First-principles data

## monoclinic IGZO (space group P2/m), H in an interstitial position next to an In vacancy, Ga and Zn ordered in rows, charge -1, spin 1/2, on the In site with 6 O at a mean 2.19 Å, about Cs symmetry, nucleus: Ga with 5 O at 1.87 to 2.17 Å, 4.8 Å from the atom with the most spin, mean of 2 alike
PBEsol on HSE06 geometries results
⁶⁹Ga quadrupole coupling constant: 7.52 MHz
atomic spin population (Voronoi partitioning): -0.001 electrons

## monoclinic gallium oxide, N in an interstitial position, charge +2, spin 1/2, about C1 symmetry, nucleus: Ga with 3 O at 1.79 to 1.82 Å and 1 N at 1.98 Å, 1.98 Å from the atom with the most spin
r2SCAN on HSE06 geometries results
⁶⁹Ga quadrupole coupling constant: 56.0 MHz
atomic spin population (Voronoi partitioning): -0.002 electrons

## wurtzite gallium nitride, Fe in an interstitial position, charge +1, spin 3/2, about C3v symmetry, nucleus: Ga with 4 N at 1.94 to 1.95 Å, 4.04 Å from the atom with the most spin, mean of 3 alike
HSE results
⁶⁹Ga quadrupole coupling constant: 5.81 MHz
EFG asymmetry parameter η: 0.33
atomic spin population (Voronoi partitioning): 0.009 electrons
s contribution to the site's PAW-sphere spin magnetisation: 0.005 electrons
p-orbital spin population in the atom's PAW sphere: 0.005 electrons